Computed values

With rev-vdW-DF2, we obtain for As substituting for one Ti atom 4.2 Å beneath the Si-terminated (021) surface of C49-TiSi2 (a<c<b cell choice) (remark: the real surface would probably be partly covered by its own adatoms) a height h of As above the top atoms of the bare surface of -3.69 Å, an off-site displacement of As of 0.68 Å, a shortest d(As–Si) of 2.40 Å, a shortest d(As–Ti) of 2.82 Å, a QTAIM charge of As of -0.49 e and a largest host-lattice atomic displacement u_max of 0.27 Å.